Task: estimate the optB88-vdW result for a substitutional iron impurity at the zinc site (FeZn) in zinc-blende ZnO (substitution level 1/16) (remark: doubtful: the moment doesn't fit the electron count, so bands are partly filled on this k-mesh).
Answer: calculated widest DOS gap near the Fermi level EF 0.404 eV and calculated energy of the lowest unoccupied state relative to the highest occupied state 0.000 eV
When undoped ZnO (zinc blende, F-43m) is measured, the band gap is 3.27 eV.

Q: What does HSE06 give for a CoRuLaB2(100) slab (I-4m2) (7.5-Å-thick slab) (remark: doubtful: it includes the strain energy of another functional's geometry)?
A: The E_surf is 2.30 J/m^2.

Q: What does PBEsol give for W2Nb5Ta (I4/mmm)?
A: The lowest Γ-point phonon frequency excluding acoustic modes (imaginary reported as negative) is 101.3 cm^-1.

Task: estimate the HSE06 result for the (100) surface of SrMg2PtSi (I4mm) (11.0 Å film).
Answer: density of states N(E) averaged over approximately EF ± 0.2 eV 0.462 states/eV per atom

Q: What does r2SCAN give for Pd12V (Im-3)?
A: The density of states N(E) averaged over approximately EF ± 0.4 eV is 1.194 states/eV per atom.

Q: What does HSE06 give for an OsRb2Cl4Br2(100) slab (I4/mmm) (10.7-Å-thick slab)?
A: The net magnetic moment μ is 0.22 μB/atom.

Q: What does SOGGA give for a neutral nickel-site vacancy (VNi) (13-fold site) in Cu2Ni7 (P-62m) (supercell size: 27 atoms)?
A: The density of states N(E) averaged over approximately EF ± 0.4 eV is 1.506 states/eV per atom, the spin polarisation in the vicinity of the Fermi level is -57.75 %, the net spin magnetization integrated over the cell is 10.85 μ_B and the largest atomic spin magnetic moment is 0.673 μ_B.

Q: What does r2SCAN give for In9LaCa2 (P4/mmm)?
A: The lattice parameter a is 4.720 Å and the unit-cell edge length c is 14.06 Å.

Task: estimate the r2SCAN result for a NbHf3CN2(010) slab (Imm2) (4.5-Å-thick slab).
Answer: vacuum work function 2.92 eV

Q: What does HISS+SOC give for the (100) surface of CsCuSe (Cmcm) (10.9 Å film)?
A: The calculated electronic band gap is 2.15 eV.

Task: estimate the HSE06 result for a (0001) film of Fe7Ni2 (about 7 Å thick ({111} on the underlying cubic axes), with Ru for the outermost Fe).
Answer: density of states N(E) averaged over approximately EF ± 0.2 eV 0.289 states/eV per atom, spin polarisation in the vicinity of the Fermi level -25.04 % and largest atomic spin magnetic moment 3.279 μ_B

Task: estimate the PBEsol result for a (101) film of ScTa2Ga4 (about 13 Å thick (on the ordered crystal's own axes)).
Answer: lattice parameter a 6.592 Å, b-axis length 8.572 Å, avg. NN distance rNN 2.685 Å and vertical distance between the top and bottom atoms 10.96 Å

Task: estimate the r2SCAN result for a PtSe(101) slab (P42/m) (9.6-Å-thick slab).
Answer: E_surf 0.91 J/m^2

Task: estimate the OFR2 result for a neutral gallium-site vacancy (VGa) (site 2 of 3) in Ga7P6As (R3) (pure-element reservoirs, 28-atom supercell) (remark: doubtful: it includes the strain energy of another functional's geometry).
Answer: formation energy 4.34 eV

Task: estimate the PBEsol result for neutral antisite selenium on the sulfur sublattice (SeS) (site 3 of 4) in Zn5CdS4Se2 (Pm) (pure-element reservoirs, 24-atom supercell).
Answer: formation energy 0.32 eV

Task: estimate the PBEsol+SOC result for a neutral Al vacancy (site 2 of 3) in GaAl5P6 (R3) (48-atom cell) (remark: doubtful: the moment doesn't fit the electron count, so bands are partly filled on this k-mesh).
Answer: calculated widest DOS gap near the Fermi level EF 1.337 eV and calculated energy of the lowest unoccupied state relative to the highest occupied state 0.000 eV